Simulation summary

At the MACE-MPA-0+D3(BJ) (machine-learned potential) level, ordered InSe₀.₅S₀.₅ (space group P3m1) shows an average volume per atom of 28.7 Å^3/atom.
According to GFN1-xTB (tight binding), ordered In₀.₅Ga₀.₅N (space group Cm) (-1% uniaxial strain along [010]) has an average volume per atom of 14.9 Å^3/atom.
At the optB88-vdW level, NbHfSi₂C₄ (space group P3m1) shows an average volume per atom of 13.0 Å^3/atom.
At the DFT-r2SCAN level, VHfO₄ (space group P4/mmm) shows an average volume per atom of 9.8 Å^3/atom.